First-principles data

DFT-LDA run on MoSeTe, nanosheet, double layer, interlayer rotation 180°, Te at the Mo top site finished: binding energy of the two layers = 0.263 J/m²
PBE+D3(BJ) run on BiSbTe3, nanosheet, bilayer, one layer rotated by 180°, Te directly above Te finished: binding energy of the two layers = 0.236 J/m²
PET-OMat-S+D3(BJ) (machine-learned potential) run on BiSbSe2Te, sheet, two layers, parallel, Se over Se finished: binding energy of the two layers = 0.182 J/m²
PBE+D3(BJ) run on indium(II) sulfide (InS), nanosheet, bilayer, one layer rotated by 180°, S directly above S finished: binding energy of the two layers = 0.179 J/m²
PET-MAD-S 1.6+D3(BJ) (machine-learned potential) run on indium(II) selenide (InSe), nanosheet, bilayer, 180° twist, Se above a hollow site finished: binding energy of the two layers = 0.298 J/m²
PET-OMat-S+D3(BJ) (machine-learned potential) run on InAlO3, sheet, two layers, turned 180°, O over Al finished: binding energy of the two layers = 0.377 J/m²
PBE+D3(BJ) run on InSbSe2Te, nanosheet, parallel-stacked bilayer, Te on top of Se finished: binding energy of the two layers = 0.250 J/m²
SevenNet-0+D3(BJ) (machine-learned potential) run on InGaSeTe, nanosheet, two stacked monolayers, same orientation, selenium over hollow sites finished: binding energy of the two layers = 0.357 J/m²